{"formula": "CuCrO3", "sg": "Cc", "xc": "PBE+U", "cell parameter a [Å]": 9.983, "cell parameter along the b axis [Å]": 5.255, "cell length c [Å]": 9.624, "lattice angle β of the conventional cell [°]": 120.9}